Compound & System & Theory & Remark & Result \\
\hline
an N vacancy with added 2 H near the interface of Si3N4 on the polar faces of Al0.25Ga0.75N & 1.4 Å into the Al0.25Ga0.75N from interface 1, the metal face, (0001), of Al0.25Ga0.75N against Si3N4 & TASK & one site in one model; a metastable level in HSE06; the passivant doesn't stay bonded at the defect; its depth differs with its charge; the same calculation in HSE06 missed its lab check & thermodynamic charge transition level ε(+3/+2) referenced to the Al$_{0.25}$Ga$_{0.75}$N valence band maximum 1.93 eV; thermodynamic charge transition level ε(+2/+1) referenced to the Al$_{0.25}$Ga$_{0.75}$N valence band maximum 1.32 eV \\
interstitial H near the interface of Al2O3 on Al0.25Ga0.75N(0001) & 5.1 Å into the amorphous Al2O3 from interface 1, the Ga face, (0001), of Al0.25Ga0.75N against Al2O3, bonded to 1 O at charge +1, bonded to 2 Al at charge -1 & r²SCAN & one site in one model; a metastable level in HSE06; the H stays a proton, with its electrons on the stack's own atoms; its depth differs with its charge; the same calculation in HSE06 missed its lab check & thermodynamic charge transition level ε(0/-1) referenced to the Al$_{0.25}$Ga$_{0.75}$N valence band maximum 0.93 eV \\
oxygen vacancy with an added fluorine atom near the interface of SiO$_{2}$ deposited on the polar faces of Al$_{0.25}$Ga$_{0.75}$N & interface 1, a-SiO$_{2}$ on the metal face of Al$_{0.25}$Ga$_{0.75}$N(0001), 1.0 Å into the SiO$_{2}$ & HISS & one site in one model; the same calculation in HSE06 missed its lab check & thermodynamic charge transition level ε(+1/-1) referenced to the Al$_{0.25}$Ga$_{0.75}$N valence band maximum 4.00 eV \\